Simulation summary

ordered InP₀.₅As₀.₅ in P4̄m2 was studied in PBEsol (remark: doubtful: the gap is so narrow that the bands may be crossed or inverted), where its theoretical energy gap equals 0.1 eV.